Formula & Symmetry & Case & Method & Remark & Result \\
\hline
cleavage of the Ge–Si bond by aqueous F⁻ in the GeH2(OH)-SiH3 cluster model of SiGe & - & 3 additional explicit water molecules, 1 M etchant, associative mechanism & LC-ωPBE-D3(BJ)/SMD//B3LYP-D4 & this method missed its lab check & Gibbs energy of the reactant complex relative to the separated reactants (25 °C) 31.3 kJ/mol; Gibbs energy of the first intermediate relative to the separated reactants (adduct, 25 °C) 51.1 kJ/mol; Gibbs energy of the second intermediate relative to the separated reactants (with the bond broken and a new group on the center, 25 °C) 148.6 kJ/mol; Gibbs energy of the third intermediate relative to the separated reactants (with the bond broken and a new group on the center, 25 °C) 150.9 kJ/mol; Gibbs energy of the fourth transition state relative to the separated reactants (H transfer, 25 °C) 152.3 kJ/mol; Gibbs energy of the product complex relative to the separated reactants (25 °C) 31.6 kJ/mol \\
initially bare α-quartz SiO2(0001), closed by siloxane bridges, after adsorbing 4.9 HBr per nm² & - & reaction HBr(g) → HBr(surface, split or whole), 1.44 nm² cell & r²SCAN+rVV10 & not checked against measurements; a rebuilt layer, which a real surface needn't reach & mean reaction energy (from zero up to this coverage) -0.74 eV; mean reaction energy (from 3.5 per nm² up to this coverage) -0.82 eV \\
amorphous In-Ga-Zn oxide (In:Ga:Zn = 5:1:3) & - & In atom (with a share of the trapped electrons; neighbours O at 2.22, 2.27, 2.29, 2.31 and 2.31 Å; nearest metal Zn at 2.68 Å; 4.77 Å from the defect) at interstitial H (charge -1; as a hydroxyl; nearest metals Zn at 2.4 Å, Zn at 2.4 Å, In at 2.7 Å, In at 2.7 Å and Ga at 2.7 Å) & DFT (r2SCAN) & not checked against measurements; a learned potential made the glass; it may ionize in a larger cell; metals trap two of the electrons, and in HSE06 such forms are almost never as stable as charge +1; without the cell's charged background, about 0.2 eV higher per unit of positive charge; with the core hole its sign may differ & initial-state In 1s binding-energy shift (relative to its element's mean in the defect-free film) 0.25 eV; initial-state In 1s binding-energy shift (relative to the same atom without the defect) -0.70 eV \\
amorphous InGaZnO_x (In/Ga/Zn molar ratio 4/2/3) & - & Ga atom (neighbours O at 1.80, 1.80 and 1.86 Å; nearest metal Ga at 3.04 Å; 1.74 Å from the defect) at an O vacancy (charge +1; the missing O was bonded to 2 In and 1 Ga; nearest metals Ga at 1.7 Å, In at 2.0 Å, In at 2.1 Å, In at 3.1 Å and Ga at 3.2 Å) & HSE06 on r²SCAN geometries & a learned potential made the glass; this form is never the stable one in HSE06 & net s spin on the atom (in its PAW sphere) 0.030 electrons; net p spin on the atom (in its PAW sphere) 0.045 electrons; net d spin on the atom (in its PAW sphere) 0.010 electrons \\
ZnCl2/hydroxylated wz-ZnO(0001) with a bridging OH coverage of 5.6 nm⁻² & - & adsorbed without dissociation, 0.92/nm² & r²SCAN+rVV10 & the slab has an unscreened polarization field; a bond of the surface opens & net Bader charge on the adsorbate -0.09 e; vacuum level shift on adsorption 2.60 eV \\
Ru & P63/mmc, No. 194 & exchange of a solute Ge atom with a neighboring Ru vacancy, hop length 2.64 Å, hop vector (0.33, 0.67, 0.5) in units of the lattice vectors a, b, c & r²SCAN + a wind-force scattering model & this method missed its lab check; its sign is often wrong in transition metals & electron-wind coefficient K, the wind's effective charge times the resistivity (negative if pushed along the electron flow) (current along the jump) 86 μΩ cm; electron-wind coefficient K, the wind's effective charge times the resistivity (negative if pushed along the electron flow) (current along c) 103 μΩ cm; electron-wind coefficient K, the wind's effective charge times the resistivity (negative if pushed along the electron flow) (current across c) 53 μΩ cm \\
gas-phase reaction InH2Br → InH2 + Br & - & - & r²SCAN-D4//PBE0-D3(BJ) & not checked against measurements & bond dissociation enthalpy at 298 K 357.6 kJ/mol \\
gas-phase reaction Cr(CO)5(NMe3) → Cr(CO)4(NMe3) + CO & - & - & a collision-limit estimate on r²SCAN-D4//PBE0-D3(BJ) & not checked against measurements & log10 of an upper bound on the high-pressure rate constant in s⁻¹ (200 °C) 1.8; log10 of an upper bound on the high-pressure rate constant in s⁻¹ (300 °C) 4.9; log10 of an upper bound on the high-pressure rate constant in s⁻¹ (400 °C) 7.0 \\